Formula	Space group	Method	Remark	Result
Rb5CuSb2	R-3m, rhombohedral	DFT (PBEsol)	-	directionally averaged hole effective mass (harmonic mean) 1.084 m_0
GaSO3H	P-1	r2SCAN meta-GGA	-	directionally averaged hole effective mass (harmonic mean) 2.759 m_0
scandium tantalate	P2_1, monoclinic	DFT (PBEsol)	doubtful	directionally averaged hole effective mass (harmonic mean) 3.421 m_0
Mg4Te3S	Cm	LAK	-	directionally averaged hole effective mass (harmonic mean) 0.572 m_0; mixing energy relative to MgTe and MgS in the P63mc structure 51.35 meV per atom